Simulation summary

With DFT (r2SCAN), we obtain for a V_O–2H complex near the o-Hf0.5Zr0.5O2(100)/a-SiO2 interface (distance from interface 1 into the amorphous SiO2: 5.7 Å) (remark: one site in one model; not checked against measurements) a binding energy (positive if bound) relative to 2 separate atoms of interstitial H 2.8 Å into the amorphous SiO2 (Fermi level at the CBM of orthorhombic Hf0.5Zr0.5O2) of 0.74 eV.